Calculated properties

At the mBEEF level, PdNi$_2$InSb in P3m1, trigonal shows an electronic density of states near the Fermi level (within about 0.2 eV) of 0.496 states/eV per atom.